DFT results

Formula; Symmetry; Functional; VB effective density of states at 300 K [cm⁻³]; Valence-band separation Ev1 − Ev2 within the VBM spin channel [eV]; Energy offset to the valence-band maximum of the other spin channel [eV]
FrK2CrO4; I-42m; r2SCAN+U; 3.7e+20; 2.38; 2.36
orthorhombic V3O4F2; Pmn21; r2SCAN+U; 1.4e+20; 0.00; 2.36
triclinic sodium uranium chloride Na3UCl7; P1; r2SCAN+U; 8.7e+20; 0.05; 0.45
α-Li3V2(PO4)3; -; r2SCAN+U; 5.9e+20; 0.00; 1.83
monoclinic C12H10CuN4O4; P21/c; r2SCAN+rVV10; 2e+20; 0.00; 0.11
pyrochlore Y2Mn2O7; -; r2SCAN+U; 2.9e+20; 0.00; 0.01
C6H14CuN4O12; P-1; r2SCAN+rVV10; 1.6e+21; 0.86; 0.39
ZnFe3O(PO4)3; P21/m; r2SCAN+U; 2.7e+20; 0.31; 0.11